RPBE//r²SCAN+rVV10 predicts that the reaction HCl(g) → HCl(surface, split or whole) on initially bare Si0.5Ge0.5(100), with buckled dimers (p(2×2)), after adsorbing 1.6 HCl per nm² (1.23 nm² cell) (remark: r2SCAN+rVV10 missed its lab check on metals; one random arrangement of the alloy) has a coverage-averaged reaction energy, 0 → this coverage of -1.81 eV and an average ΔE of reaction over the coverage range from 0.8 per nm² to the present coverage of -1.86 eV. r²SCAN+rVV10 predicts that the reaction NH3(g) → N(surface) + 3/2 H2(g) on initially bare Ni(100), after adsorbing 1.0 N per nm² (0.96 nm² cell) (remark: this method missed its lab check; its electronic state is in doubt) has a coverage-averaged reaction energy, 0 → this coverage of -0.19 eV. HSE06//r²SCAN+rVV10 gives the reaction OH(surface) + 1/2 Cl2(g) → Cl(surface) + 1/2 O2(g) + 1/2 H2(g) on rearranged form of amorphous Al2O3 with OH, after replacing 5.4 OH per nm² by Cl (1.11 nm² cell) (remark: not checked against measurements; a rebuilt layer, which a real surface needn't reach; one patch of a glass that a learned potential made) a coverage-averaged reaction energy, 0 → this coverage of 1.61 eV. RPBE//r²SCAN+rVV10 gives the reaction H(surface) + 1/2 F2(g) → F(surface) + 1/2 H2(g) on 4H-SiC(0001), with one H on each top Si atom, after replacing 6.1 H per nm² by F (surface area of 0.98 nm² per cell) (remark: r2SCAN+rVV10 missed its lab check on metals; on the hexagonally stacked one of this polytype's two terraces) a coverage-averaged reaction energy, 0 → this coverage of -3.79 eV.